Within HSE06, a P-on-Se substitution in orthorhombic CsAs$_2$Se$_3$ in No. 62 (site 8d at 0.14 0.01 0.85) (remark: further charges may be stable) is found to have a charge-state transition level (+3/+1) referenced to the VBM of 0.41 eV, a charge-state transition level (+3/+1) under the CBM of 1.67 eV, a charge-state transition level (+1/-1) referenced to the VBM of 0.94 eV and a charge-state transition level (+1/-1) under the CBM of 1.14 eV.
Within r2SCAN+rVV10 with HSE06 band edges, interstitial S in Cs2Ni3S4 in P63/mmc (in the growth that favours it most) (remark: further charges may be stable) is found to have an energy of defect formation with the Fermi level at the gap centre of 0.14 eV.
Within HSE06, a (110)-oriented cubic Ga$_4$As$_3$P surface in No. 215 (outermost layer Ga$_2$AsP, subsurface Ga$_2$As$_2$, from the bulk band edges) is found to have an IP of 5.38 eV.
Within HSE06, trigonal PtS$_2$O$_6$F$_2$ in No. 147 is found to have a calculated monolayer bandgap E$_g$ of 3.39 eV.